Simulation summary

According to r²SCAN+U, Ge1 Mo1 O10 V2 [P-1] has an incompressibility of 55 GPa.

According to r²SCAN, C1 O5 Sm2 [C2/c] has an incompressibility of 137 GPa.

At the r²SCAN level, HfGaAlGe [I-4m2] shows an incompressibility of 112 GPa.

At the r²SCAN+rVV10 level, Bi1 I1 Sr2 [C2/c] shows an incompressibility of 26 GPa.

At the r²SCAN level, C1 Ga2 Mn3 [P4_132] shows an incompressibility of 129 GPa.

At the r²SCAN+rVV10 level, Ba1 La5 Te8 [I-4] shows an incompressibility of 51 GPa.

According to r²SCAN+rVV10, Cd1 Ir2 Se4 [Fd-3m] has an incompressibility of 104 GPa.

According to r²SCAN+rVV10, N6 Pb2 Sc5 Zr2 [P6_3/mmc] has an incompressibility of 135 GPa.

According to r²SCAN, Al1 As2 Cs1 S5 [P1] has an incompressibility of 17 GPa.

At the r²SCAN level, Br2 I2 K2 Mg1 [I4/mmm] shows an incompressibility of 18 GPa.

At the r²SCAN level, KSr5Mn6O18 [P63/mcm] shows an incompressibility of 136 GPa.

According to r²SCAN, O14 Rh1 Ru3 Tl4 [Pmna] has an incompressibility of 175 GPa.

According to r²SCAN+rVV10, Cd2 F6 Hg1 [P3_112] has an incompressibility of 115 GPa.

According to r²SCAN, CuMg14AlO16 [Pmmm] has an incompressibility of 168 GPa.

According to r²SCAN, Al2 Ge2 Sr2 Te1 [R-3m] has an incompressibility of 51 GPa.

At the r²SCAN level, Al1 Ca1 Co1 O5 Sr1 [P2_12_12_1] shows an incompressibility of 110 GPa.

According to r²SCAN, G-phase MnAl12 has an incompressibility of 82 GPa.

At the r²SCAN level, Au22 Be15 Ir10 [P2/m] shows an incompressibility of 171 GPa.

At the r²SCAN level, Al2 B1 Mn3 [P4_132] shows an incompressibility of 86 GPa.

According to r²SCAN+rVV10, Ga1 Li1 Se2 [P-4m2] has an incompressibility of 45 GPa.

At the GGA-PBEsol level, SrY9Ga2S8 [P2/m] shows an incompressibility of 84 GPa.

At the r²SCAN+rVV10 level, MnP-type PdSi shows an incompressibility of 169 GPa.

According to r²SCAN+rVV10, Al1 As3 In2 [C222_1] has an incompressibility of 66 GPa.

According to GGA-PBEsol, Dy2Os2Sn [C2/c] has an incompressibility of 119 GPa.

According to r²SCAN+rVV10, CuV2O6 [Cmce] has an incompressibility of 63 GPa.

At the r²SCAN level, Hf2 N5 Y3 [C2/m] shows an incompressibility of 208 GPa.

According to r²SCAN+rVV10, Cl2 Dy1 I1 [C2/m] has an incompressibility of 14 GPa.

According to r²SCAN, B4 Hg1 Se4 [P-3m1] has an incompressibility of 38 GPa.

At the r²SCAN level, Ca9 O9 Pt2 [I4/mmm] shows an incompressibility of 117 GPa.

According to r²SCAN+rVV10, As1 B2 P1 [Cmmm] has an incompressibility of 144 GPa.

At the r²SCAN+rVV10 level, I8 K6 Mg1 [Fm-3m] shows an incompressibility of 13 GPa.

At the r²SCAN level, In5 Ir1 Sm3 [P-62m] shows an incompressibility of 75 GPa.